DFT results

Mg3Sc3CuGe2 (space group P-62m), (10-10) surface, 12.1 Å film by GGA-PBEsol => surface energy 1.4 J m⁻²
(001)-oriented Ca2BiF surface (space group P2_1/c, No. 14), thickness t = 10.3 Å by r²SCAN => surface energy 0.4 J m⁻²